[r2SCAN] NiInGa₄ in P2₁/m: absorption of a small sphere in water (400 to 700 nm) = 8.5 μm²/μm³, absorption of a small sphere in water (700 to 1350 nm) = 2.0 μm²/μm³
[r2SCAN] MgPtAuIn in P4mm: absorption of a small sphere in water (400 to 700 nm) = 20 μm²/μm³, absorption of a small sphere in water (700 to 1350 nm) = 3.0 μm²/μm³
[r2SCAN] MgAg2Ga2 in C2/m: absorption of a small sphere in water (400 to 700 nm) = 10 μm²/μm³, absorption of a small sphere in water (700 to 1350 nm) = 2.4 μm²/μm³
[r2SCAN] Sr3Ir4Al4 in I-43m: absorption of a small sphere in water (400 to 700 nm) = 30 μm²/μm³, absorption of a small sphere in water (700 to 1350 nm) = 7.1 μm²/μm³
[r2SCAN] Pd₄PtCu₇ in P-3m1: absorption of a small sphere in water (400 to 700 nm) = 20 μm²/μm³, absorption of a small sphere in water (700 to 1350 nm) = 3.6 μm²/μm³
[r2SCAN] TaNbCrRu in F-43m: absorption of a small sphere in water (400 to 700 nm) = 8.1 μm²/μm³, absorption of a small sphere in water (700 to 1350 nm) = 2.2 μm²/μm³
[r2SCAN] CaAg₄Zn₂ in I4/mmm: absorption of a small sphere in water (400 to 700 nm) = 23 μm²/μm³, absorption of a small sphere in water (700 to 1350 nm) = 2.7 μm²/μm³
[r2SCAN] Ti₆Sn₂C in Fm-3m: absorption of a small sphere in water (400 to 700 nm) = 14 μm²/μm³, absorption of a small sphere in water (700 to 1350 nm) = 5.7 μm²/μm³